Computed values

r²SCAN+rVV10 predicts that Na2PdP2 in P21/c has a density of 4.04 g/cc, an energy relative to the most stable decomposition products of -48 meV atom⁻¹ and a cohesive energy per atom of 3.34 eV atom⁻¹.
r2SCAN predicts that Rb$_{34}$Sr$_{7}$S$_{24}$ in P1 has a density of 2.94 g/cc and a cohesive energy per atom of 3.12 eV atom⁻¹.
r²SCAN+rVV10 predicts that KTiF4 in Cmcm has a density of 2.93 g/cc, an energy relative to the most stable decomposition products of -13 meV atom⁻¹ and a cohesive energy per atom of 5.11 eV atom⁻¹.
PBE gives FePtSn$_{2}$ in P$\bar{3}$m1 a density of 10.22 g/cc, an energy relative to the most stable decomposition products of 113 meV atom⁻¹, a cohesive energy per atom of 4.42 eV atom⁻¹ and a DOS at the Fermi level of 0.56 per eV per atom.
r2SCAN gives LiYbF4 in I41/a a density of 6.12 g/cc, an energy relative to the most stable decomposition products of -34 meV atom⁻¹ and a cohesive energy per atom of 5.02 eV atom⁻¹. When it is measured, the density is 6.08 g/cm³ (scheelite, single crystal, X-ray diffraction).
r2SCAN gives YbAsO$_{4}$ in I4$_{1}$/amd a density of 6.79 g/cc, an energy relative to the most stable decomposition products of -248 meV atom⁻¹ and a cohesive energy per atom of 5.11 eV atom⁻¹.
r2SCAN predicts that AlSb has a density of 4.19 g/cc, an energy relative to the most stable decomposition products of -270 meV atom⁻¹ and a cohesive energy per atom of 3.34 eV atom⁻¹. As measured, it has a density of 4.3 g/cm³ (zincblende, 300 K) and a cohesive energy of 694 kJ/mol (zincblende, 298 K, atomization enthalpy from thermochemical data).
r²SCAN+rVV10 gives TlCaI3 in Pnma a density of 5.36 g/cc, an energy relative to the most stable decomposition products of 6 meV atom⁻¹ and a cohesive energy per atom of 3.19 eV atom⁻¹.
r²SCAN+U gives spinel CaFe$_{2}$O$_{4}$ a density of 4.20 g/cc. When CaFe2O4 (Pnma) is measured, the density is 4.68 g/cm³.
r2SCAN predicts that Pa$_{2}$Ru$_{2}$Sn in I4$_{1}$/amd has a density of 11.97 g/cc, an energy relative to the most stable decomposition products of -30 meV atom⁻¹, a cohesive energy per atom of 6.35 eV atom⁻¹ and a DOS at the Fermi level of 0.78 per eV per atom.
r2SCAN predicts that CaBiF$_{7}$ in Pmmn has a density of 4.38 g/cc, an energy relative to the most stable decomposition products of -47 meV atom⁻¹ and a cohesive energy per atom of 3.92 eV atom⁻¹.
r2SCAN gives NaPd$_{2}$P$_{2}$ in I4/mmm a density of 6.11 g/cc, an energy relative to the most stable decomposition products of -29 meV atom⁻¹, a cohesive energy per atom of 3.79 eV atom⁻¹ and a DOS at the Fermi level of 0.43 per eV per atom.
r2SCAN gives K3MnH5 in I4/mcm a density of 1.79 g/cc, an energy relative to the most stable decomposition products of -9 meV atom⁻¹ and a cohesive energy per atom of 2.18 eV atom⁻¹.
r2SCAN gives Mn$_{6}$Pt$_{9}$Ga$_{4}$ in C2/m a density of 13.58 g/cc, an energy relative to the most stable decomposition products of 38 meV atom⁻¹ and a DOS at the Fermi level of 0.17 per eV per atom.
r²SCAN+rVV10 gives Li$_{2}$V$_{5}$F$_{12}$ in R$\bar{3}$ a density of 3.76 g/cc, an energy relative to the most stable decomposition products of 93 meV atom⁻¹ and a cohesive energy per atom of 5.02 eV atom⁻¹.
r2SCAN gives Cs$_{2}$Ba$_{2}$U$_{2}$O$_{9}$ in C2 (spin-unpolarized) a density of 6.90 g/cc and a cohesive energy per atom of 5.88 eV atom⁻¹.
r2SCAN predicts that Na2Ca2(O2)3 in I213 has a density of 3.11 g/cc, an energy relative to the most stable decomposition products of 95 meV atom⁻¹ and a cohesive energy per atom of 4.04 eV atom⁻¹.
r2SCAN predicts that YPt$_{5}$Sb in R$\bar{3}$m has a density of 15.46 g/cc, an energy relative to the most stable decomposition products of 79 meV atom⁻¹, a cohesive energy per atom of 5.71 eV atom⁻¹ and a DOS at the Fermi level of 0.43 per eV per atom.
r2SCAN predicts that NpMoB4 in Pbam has a density of 9.75 g/cc, a cohesive energy per atom of 6.37 eV atom⁻¹ and a DOS at the Fermi level of 0.34 per eV per atom.
r²SCAN+rVV10 predicts that CsBiF$_{4}$ in P$\bar{3}$m1 has a density of 5.95 g/cc, an energy relative to the most stable decomposition products of 58 meV atom⁻¹ and a cohesive energy per atom of 3.91 eV atom⁻¹.
r2SCAN predicts that NaZn4SbAs2 in R-3m has a density of 5.33 g/cc, an energy relative to the most stable decomposition products of 6 meV atom⁻¹, a cohesive energy per atom of 2.20 eV atom⁻¹ and a DOS at the Fermi level of 0.071 per eV per atom.
vdW-DF3-opt2 gives TcOCl$_{2}$F in Immm a density of 3.33 g/cc, an energy relative to the most stable decomposition products of 54 meV atom⁻¹ and a DOS at the Fermi level of 0.37 per eV per atom.
r²SCAN+rVV10 gives PtBaH6 in R-3m a density of 6.04 g/cc, an energy relative to the most stable decomposition products of -64 meV atom⁻¹ and a cohesive energy per atom of 3.35 eV atom⁻¹.
r²SCAN+U predicts that La2CoVO6 in P-1 has a density of 6.65 g/cc and an energy relative to the most stable decomposition products of 4 meV atom⁻¹.
r2SCAN predicts that CdAu$_{2}$O$_{2}$ in C2/c has a density of 10.22 g/cc, an energy relative to the most stable decomposition products of 197 meV atom⁻¹ and a cohesive energy per atom of 3.13 eV atom⁻¹.
r2SCAN gives Sr3BiN in Pm-3m a density of 5.66 g/cc and a cohesive energy per atom of 3.56 eV atom⁻¹.
r2SCAN predicts that NaHF$_{2}$ in R$\bar{3}$m has a density of 2.22 g/cc, an energy relative to the most stable decomposition products of -31 meV atom⁻¹ and a cohesive energy per atom of 3.68 eV atom⁻¹. Experiment gives it a density of 2.14 g/cm³.
r²SCAN+U predicts that clinopyroxene CaNiGe$_{2}$O$_{6}$ has a density of 4.79 g/cc and an energy relative to the most stable decomposition products of 6 meV atom⁻¹.
r2SCAN predicts that PdRh$_{2}$TiTe$_{6}$ in P$\bar{3}$1c has a density of 7.64 g/cc, an energy relative to the most stable decomposition products of 50 meV atom⁻¹, a cohesive energy per atom of 3.84 eV atom⁻¹ and a DOS at the Fermi level of 0.51 per eV per atom.
r2SCAN gives Pa$_{3}$BiN in Pm$\bar{3}$m a density of 13.98 g/cc, a cohesive energy per atom of 5.96 eV atom⁻¹ and a DOS at the Fermi level of 1.34 per eV per atom.
PBE gives Y$_{2}$O$_{2}$(TeO$_{3}$) in P2$_{1}$ a density of 5.32 g/cc and a cohesive energy per atom of 5.93 eV atom⁻¹.
r2SCAN gives Ba$_{2}$PdTeO$_{6}$ in Fm$\bar{3}$m a density of 7.06 g/cc and a cohesive energy per atom of 4.65 eV atom⁻¹.